Computed values

Task: estimate the GGA-PBE result for the (11-20) surface plane of LiCuPb (space group P6_3/mmc, #194) (t_film = 7.0 Å).
Answer: E_surf 0.64 J/m2